{"formula": "NiAu5", "case": "thin film exposing the (100) face, about 13 Å thick ({100} on the underlying tetragonal axes), with Ag for the outermost Au", "xc": "rev-vdW-DF2", "computed energy gap [eV]": 0.00}
{"formula": "VCo3", "sg": "Pm-3m", "xc": "HSE12", "D(E) averaged from about 0.4 eV below to about 0.4 eV above EF [states/eV per atom]": 0.297}
{"formula": "HMnCl3", "case": "sheet", "xc": "HSE", "computed width of the largest electronic gap close to EF [eV]": 4.703, "computed HOMO-LUMO gap [eV]": 4.703, "maximum site-projected spin moment [μB]": 4.579}
{"formula": "monoclinic Cu5Si10Ge2P13", "sg": "Cm, No. 8", "case": "far pair", "xc": "HSE", "computed width of the largest electronic gap close to EF [eV]": 0.272, "computed HOMO-LUMO gap [eV]": 0.272}
{"formula": "tetragonal ScZrRh2", "sg": "P4/mmm, No. 123", "xc": "r²SCAN+SOC", "D(E) averaged from about 0.4 eV below to about 0.4 eV above EF [states/eV per atom]": 0.714}
{"formula": "triclinic Ga5Al2N5P2", "sg": "P1, No. 1", "case": "neutral Ga on the Al site (Ga_Al) (3-fold site), 28-atom cell, from the pure elements", "xc": "PBEsol+D3(BJ)", "remark": "doubtful: it includes the strain energy of another functional's geometry", "defect formation energy [eV]": 1.37}
{"formula": "triclinic ordered Ag2HgSnSe0.5S3.5", "sg": "P1, No. 1", "xc": "MS-PBEl", "remark": "doubtful: it includes the strain energy of another functional's geometry", "mixing energy relative to Ag2HgSnSe4 and Ag2HgSnS4 in the Pmn21 structure [meV atom⁻¹]": -0.437}
{"formula": "tetragonal HgFeC4N4S4", "sg": "I-4, No. 82", "case": "substitutional Se impurity at the S site (Se_S), 1 in 8", "xc": "GGA-PBEsol", "cell length a [angstrom]": 11.10, "c lattice constant [angstrom]": 4.759, "mean distance between the dopant and the closest atom [angstrom]": 1.796, "ΔV_atom/V_atom [%]": 1.159}
{"formula": "cubic ZnO2", "sg": "#205", "case": "B dopant on a Zn site, 1 in 8", "xc": "BLYP", "remark": "doubtful: it includes the strain energy of another functional's geometry", "substitutional energy [eV]": 0.35}
{"formula": "tetragonal LaNiRhSn2", "sg": "P4/nmm, No. 129", "case": "neutral Ni vacancy (V_Ni), 30-atom cell", "xc": "r²SCAN", "mean outward relaxation of the nearest neighbours around the defect [angstrom]": -0.031, "maximum host-atom displacement Δr_max [angstrom]": 0.039}
{"formula": "orthorhombic CrWB8", "sg": "Pmmm, No. 47", "xc": "PBEsol+DMFT", "computed energy gap [eV]": 0.00}
{"formula": "beta-potassium tetrahydroborate", "case": "(100) surface plane, 7.0 Å film", "xc": "DFT-LDA", "remark": "doubtful: it includes the strain energy of another functional's geometry", "γ_surf [J/m^2]": 0.29}
{"formula": "Sc4Co2Cu", "sg": "R-3m", "case": "(0001) surface, 14.1 Å film", "xc": "r²SCAN", "mean distance to the closest neighbouring atom [angstrom]": 2.656, "distance between the top and bottom atomic planes of the slab [angstrom]": 12.57, "shortest interatomic distance [angstrom]": 2.635}
{"formula": "Ca2PtO4", "sg": "Pbam", "case": "(100) surface, 11.4 Å film", "xc": "r²SCAN+rVV10", "IP [eV]": 4.41}
{"formula": "Sn2PtS6", "sg": "C2/m", "xc": "HSE06@PBE", "computed direct band gap [eV]": 2.292}
{"formula": "MnHfAs2O8", "sg": "I-4m2", "case": "Cl substituting for O (2-fold site), 1 in 24", "xc": "r²SCAN", "remark": "not the ground state", "total spin moment per cell [μB]": 14, "maximum site-projected spin moment [μB]": 4.415}